formula; system; method; remark; s contribution to the local spin moment in the PAW sphere [electrons]; p-projected spin density integrated over the atomic PAW sphere [electrons]; n_d↑ − n_d↓ in the atom's PAW sphere [electrons]
underdense amorphous InGaZnO4 of density 5.53 g/cm³; "Ga atom (neighbours O at 1.84, 1.84 and 1.89 Å; H at 1.60 Å; nearest metal Ga at 3.07 Å; 1.6 Å from the defect) at an O vacancy holding one H (charge 0; as H on metal; the missing O was bonded to 1 In, 1 Ga and 1 Zn; nearest metals Ga at 1.7 Å, Zn at 2.2 Å, In at 2.3 Å, Ga at 2.8 Å and Ga at 3.3 Å)"; HSE06 on r²SCAN geometries; "a learned potential made the glass; it may ionize in a larger cell; this form is never the stable one in HSE06"; 0.015; 0.020; 0.002